Simulation summary

Within LAK ΔSCF on r²SCAN geometries, an In atom (neighbours O at 2.24, 2.24, 2.26, 2.28, 2.31 and 2.36 Å; H at 1.91 Å; nearest metal Ga at 3.33 Å; 1.91 Å from the defect) at an O vacancy holding one H (charge +1; as H on metal; the missing O was bonded to 4 In; nearest metals In at 2.0 Å, In at 2.3 Å, In at 2.4 Å, In at 2.5 Å and In at 3.3 Å) in In-Ga-O in the amorphous phase (In:Ga at. ratio 2:1) (remark: not checked against measurements; a learned potential made the glass; includes a lasting rearrangement of the glass; without the cell's charged background, about 0.2 eV higher per unit of positive charge) is found to have a ΔE_B(In 3d) with respect to the pristine-film In average of 0.35 eV. Within LAK ΔSCF on r²SCAN geometries, an In atom (with a share of the trapped electrons; neighbours O at 2.14, 2.15, 2.23 and 2.41 Å; nearest metal In at 2.85 Å; 4.0 Å from the defect) at interstitial H (charge -1; as a hydroxyl; nearest metals Zn at 2.3 Å, In at 2.5 Å, Zn at 2.5 Å, In at 2.7 Å and In at 3.0 Å) in amorphous 3:1:1 indium-gallium-zinc oxide (remark: not checked against measurements; a learned potential made the glass; metals trap two of the electrons, and in HSE06 such forms are almost never as stable as charge +1; without the cell's charged background, about 0.2 eV higher per unit of positive charge) is found to have a ΔE_B(In 3d) with respect to the pristine-film In average of -0.51 eV. An In atom (bonded to 4 O at 2.04 to 2.12 Å and 1 F at 2.21 Å; bonded to the added F; 0.7 Å into the amorphous HfO2 from the interface) at an O vacancy with added F (charge +1; 2.3 Å into the amorphous HfO2 from the interface) in a stack of amorphous HfO₂/amorphous In₂O₃ heterostructure was studied in HSE06 ΔSCF (remark: atoms' shifts narrowly missed their lab check; one small model of the interface), where its In 3d core-level shift relative to the same atom in the defect-free structure equals 0.52 eV. An In atom (neighbours O at 2.12, 2.13, 2.15 and 2.18 Å; H at 1.79 Å; nearest metal Zn at 3.09 Å; 1.79 Å from the defect) at an O vacancy holding one H (charge +1; as H on metal; the missing O was bonded to 2 In and 1 Zn; nearest metals Zn at 1.8 Å, In at 2.1 Å, In at 2.6 Å, In at 3.7 Å and Zn at 3.8 Å) in In-Zn-O in the amorphous phase (In:Zn at. ratio 2:1) was studied in LAK ΔSCF on r²SCAN geometries (remark: not checked against measurements; a learned potential made the glass; includes a lasting rearrangement of the glass; without the cell's charged background, about 0.2 eV higher per unit of positive charge), where its ΔE_B(In 3d) with respect to the pristine-film In average equals 0.17 eV.